First-principles data

| compound | symmetry | method | result |
|---|---|---|---|
| rhombohedral DyOF | - | r2SCAN | electron Frohlich coupling 4.56; electron polaron binding 300 meV; hole Frohlich coupling 6.63; mean longitudinal polar phonon 62 meV |
| SrSbF₅ | Pbcm, No. 57 | r2SCAN | electron Frohlich coupling 4.19; electron polaron binding 206 meV; electron polaron mass 2.0 m_e; hole Frohlich coupling 9.23; mean longitudinal polar phonon 46 meV |
| omeiite (OsAs2) | Pnnm | r2SCAN | electron Frohlich coupling 0.437; electron polaron binding 14 meV; electron polaron mass 0.93 m_e; hole Frohlich coupling 0.482; hole polaron binding 15 meV; hole polaron mass 1.1 m_e |